Q: What does DD-RSH-CAM give for vanadium on the Ta site in B-Ta2O5 (remark: a further charge may be stable; this method missed its lab check)?
A: The lowest stable charge is -3 e.